1. the reaction MoI4* + Si* → MoI3* + SiI* on Si-terminated hexagonal MoSi2(10-11): harmonic transition-state theory on optB88-vdW//rev-vdW-DF2 (remark: the same calculation in rev-vdW-DF2 missed its lab check on barriers; the surface itself rearranges; a lower path, on which other bonds change too, may exist) log10 of the forward rate constant in s⁻¹ (200 °C, per site at unit coverages) 5.3, log10 of the forward rate constant in s⁻¹ (300 °C, per site at unit coverages) 6.6, log10 of the forward rate constant in s⁻¹ (400 °C, per site at unit coverages) 7.5, log10 of the backward rate constant in s⁻¹ (300 °C, per site at unit coverages) 3.3